First-principles data

One Kr atom in glassy Zr2Al2O7 (guest in the most stable position of one cell, its centre 2.4 Å from the nearest atom of the empty glass, nearest guest–host pair Kr–O at 2.73 Å) was studied in rev-vdW-DF2 on r²SCAN+rVV10 geometries (remark: not checked against measurements; a learned potential made the glass; bonds of the glass change), where its solution energy E_sol (gas-phase reference, negative = bound) equals 1.85 eV.
an extra Co atom in organosilicate glass (SiCOH) with CH2 as a quarter of its bridges (charge q = +1, E_F − E_VBM = E_g/2, mean of the per-cell minimum-energy sites) was studied in DD-PBE0 on r²SCAN geometries (remark: not checked against measurements; the glass is a bond-switching model), where its E_sol (ref. free Co atom) equals -1.10 eV.
Within DFT (r2SCAN), an extra Zn atom in amorphous SrTiO3 (charge +2, Fermi level at mid-gap, mean over cells' lowest sites) (remark: not checked against measurements; a learned potential made the glass) is found to have an incorporation energy with respect to bulk Zn of -0.92 eV and an E_sol (ref. free Zn atom) of -2.40 eV.
Al on the Si site (Al_{Si}) in hexagonal NbSi2 (niobium disilicide) (space group No. 180) (chemical-potential range limited by precipitation of the pure elements or by vacancies forming spontaneously, without other compounds as competing phases) was studied in PBEsol on r²SCAN geometries (remark: not checked against measurements), where its heat of solution of bulk aluminum at the Nb-rich limit equals -0.57 eV and its heat of solution of bulk aluminum at the Si-rich limit equals 0.42 eV.
Zr on the Al site (Zr_{Al}) in hexagonal Ti2AlC (space group No. 194) was studied in PBEsol on r²SCAN geometries (remark: not checked against measurements), where its dissolution energy of Zr with elemental bulk Zr and Al as reference states equals 1.22 eV.
Within PBEsol on r²SCAN geometries, germanium interstitial in amorphous TaC (seeded in the largest open-volume sites and relaxed, site-averaged) (remark: not checked against measurements; a learned potential made the glass; an estimate, as the glass settled further at some sites; the glass settled further at some sites) is found to have an incorporation energy with respect to bulk Ge of 0.40 eV.
Within RPBE on r²SCAN geometries, Ir on Mo's site in Mo2C (space group Pbcn) (remark: not checked against measurements) is found to have a dissolution energy of Ir with elemental bulk Ir and Mo as reference states of 1.19 eV.
One CO2 molecule in borosilicate glass (BSG) with 4 B atoms per 15 Si atoms (Si30B8O72 cell) (most stable site in a single supercell, center 3.32 Å from the nearest unperturbed host atom, shortest guest–host distance d(O–O) = 3.08 Å) was studied in r²SCAN+rVV10 (remark: not checked against measurements; the glass is a bond-switching model), where its solution energy E_sol (gas-phase reference, negative = bound) equals -0.46 eV and its zero-point vibrational energy (ZPVE) correction to the solution energy equals 0.02 eV.
Interstitial Os (Os_{i}) in trigonal Ta2N (ditantalum nitride) (space group No. 162) was studied in DFT (r2SCAN) (remark: not checked against measurements), where its heat of solution of Os from bulk osmium equals 6.18 eV.
Os on Ir's site in IrAl (space group Pm-3m) was studied in RPBE on r²SCAN geometries (remark: not checked against measurements), where its dissolution energy of Os with elemental bulk Os and Ir as reference states equals 0.43 eV.
Within PBEsol on rescaled r²SCAN geometries, the bound F–vacancy pair, with the vacancy on the V site, in hexagonal VSi2 (vanadium disilicide) (space group No. 180) (V vacancy creation plus F insertion beside 3 Si, chemical potentials set by F2 gas and pure vanadium) (remark: not checked against measurements) is found to have a dissolution energy neglecting zero-point vibrations of 1.96 eV and a heat of solution with the ZPE correction calculated in r2SCAN of 1.98 eV.
B trapped at a vacancy of C in HfC (space group Fm-3m) (B next to 6 Hf, including the vacancy's formation, B taken from B2H6 with release of H2, removed C referred to the pure element) was studied in RPBE on rescaled r²SCAN geometries (remark: not checked against measurements), where its dissolution energy neglecting zero-point vibrations equals 1.39 eV and its heat of solution with the ZPE correction calculated in r2SCAN equals 1.07 eV.
Within RPBE on r²SCAN geometries, Cr on Al's site in ScAl (space group Pm-3m) (remark: not checked against measurements) is found to have a dissolution energy of Cr with elemental bulk Cr and Al as reference states of 1.00 eV.
Within DFT (r2SCAN), an extra Mo atom in amorphous SrTiO3 (charge 0, mean over cells' lowest sites) (remark: not checked against measurements; a learned potential made the glass) is found to have an incorporation energy with respect to bulk Mo of 2.67 eV and an E_sol (ref. free Mo atom) of -2.94 eV.
Within PBEsol on r²SCAN geometries, bismuth interstitial in amorphous Ti42Si8N50 (seeded in the largest open-volume sites and relaxed, site-averaged) (remark: not checked against measurements; a learned potential made the glass) is found to have an incorporation energy with respect to bulk Bi of 0.52 eV.
Within RPBE on rescaled r²SCAN geometries, the bound N–vacancy pair, with the vacancy on the C site, in hexagonal Ta2AlC (space group No. 194) (C vacancy creation plus N insertion beside 6 Ta, chemical potentials set by N2 gas and pure carbon) (remark: not checked against measurements) is found to have a dissolution energy neglecting zero-point vibrations of 0.11 eV and a heat of solution with the ZPE correction calculated in r2SCAN of 0.14 eV.
One N2 molecule in glassy Y2Si2O7 (guest in the most stable position of one cell, its centre 2.39 Å from the nearest atom of the empty glass, nearest guest–host pair N–O at 2.54 Å) was studied in r²SCAN+rVV10 (remark: not checked against measurements; a learned potential made the glass), where its solution energy E_sol (gas-phase reference, negative = bound) equals 0.49 eV and its zero-point vibrational energy (ZPVE) correction to the solution energy equals 0.07 eV.
Within PBEsol on r²SCAN geometries, nickel interstitial in amorphous Y2Si2O7 (charge q = -1, E_F − E_VBM = E_g/2, mean of the per-cell minimum-energy sites) (remark: not checked against measurements; a learned potential made the glass) is found to have an incorporation energy with respect to bulk Ni of 3.06 eV and an E_sol (ref. free Ni atom) of -2.40 eV.
Within optB86b-vdW on r²SCAN geometries, interstitial Be (Be_{i}) in cubic WN (tungsten mononitride) (space group No. 221) (remark: not checked against measurements) is found to have a heat of solution of Be from bulk beryllium of -1.01 eV.
Within PBEsol on r²SCAN geometries, an extra P atom in amorphous Ti42Si8N50 (relaxed from the largest voids, mean over sites) (remark: not checked against measurements; a learned potential made the glass; the glass settled further at some sites) is found to have an incorporation energy with respect to bulk P of -0.33 eV.
Ga on Co's site in CoSi2 (space group Fm-3m) (rich limits set by the pure elements or spontaneous vacancies, ignoring other compounds) was studied in DFT (r2SCAN) (remark: not checked against measurements), where its heat of solution of bulk gallium at the Co-rich limit equals 2.09 eV and its heat of solution of bulk gallium at the Si-rich limit equals 0.86 eV.
Cr on the Al site (Cr_{Al}) in hexagonal V2AlC (vanadium aluminum carbide) (space group No. 194) was studied in RPBE on r²SCAN geometries (remark: not checked against measurements), where its dissolution energy of Cr with elemental bulk Cr and Al as reference states equals 1.38 eV.
Si on Zr's site in ZrB2 (space group P6/mmm) (rich limits set by the pure elements or spontaneous vacancies, ignoring other compounds) was studied in RPBE on r²SCAN geometries (remark: not checked against measurements; may not be converged with the cell's size), where its heat of solution of bulk silicon at the Zr-rich limit equals 5.86 eV and its heat of solution of bulk silicon at the B-rich limit equals 2.87 eV.
S trapped at a vacancy in Ta (space group P42/mnm) (the lowest of the inequivalent Ta sites, S next to 8 Ta, including the vacancy's formation, S taken from H2S with release of H2) was studied in r²SCAN+rVV10 on rescaled r²SCAN geometries (remark: not checked against measurements), where its dissolution energy neglecting zero-point vibrations equals -0.58 eV and its heat of solution with the ZPE correction calculated in r2SCAN equals -0.67 eV.